LiBGeO4 [I-4]; SevenNet-0 (machine-learned potential) (remark: without LO-TO splitting); top optical phonon 863 cm⁻¹
spinel LiTi2O4 [Fd-3m], +4.5% biaxial strain in the (001) plane, other dimensions held; PBE; mean distance to the nearest neighbour 2.037 Å; shortest distance from O to its first shell of neighbours 2.024 Å; longest distance from O to its first shell of neighbours 2.120 Å
Sn2S3Se, ultrathin sheet, uniaxially strained by +6% along a shortest lattice vector, transverse dimensions unchanged; HSE06; calculated smallest direct gap 1.870 eV
Pb2NbZrO6 [Fm-3m]; r²SCAN+rVV10; calculated band gap 0.00 eV
RuCoNiSi6 [P3m1]; PET-OMat-S (machine-learned potential); shear modulus (Hill average) 39.28 GPa; Young's modulus (Hill average) 108.5 GPa; elastic constant C11 194.1 GPa; elastic constant C12 117.8 GPa; elastic constant C13 131.3 GPa; elastic constant C33 220.7 GPa
Y2Sc5InN8 [Cmmm]; PET-OMat-S (machine-learned potential); volume 12.6 Å³ per atom
WMo3Se8 [Pmm2]; r²SCAN+rVV10; volume 20.7 Å³ per atom
HfZrGeSiS8 [I-4]; MACE-MPA-0 (machine-learned potential); elastic constant C44 24.10 GPa; Poisson's ratio (Hill average) 0.342; longitudinal speed of sound in a polycrystal 5.437 km/s; transverse speed of sound in a polycrystal 2.667 km/s; elastic Debye temperature 334.1 K
Zn2SeTe [P3m1], +2% (0001) biaxial strain; PET-OMat-S+D3(BJ) (machine-learned potential); volume 26.2 Å³ per atom
CoMn3Te4 [C2/m]; MACE-MPA-0 (machine-learned potential) (remark: without LO-TO splitting); top optical phonon 155 cm⁻¹
TiVO4, sheet, +0.8% biaxial strain in its plane; PBEsol; calculated band gap 0.00 eV
PbSnSSe [R3m]; PBEsol; elastic constant C44 50.85 GPa; Poisson's ratio (Hill average) 0.264; longitudinal speed of sound in a polycrystal 3.789 km/s; transverse speed of sound in a polycrystal 2.146 km/s; elastic Debye temperature 239.9 K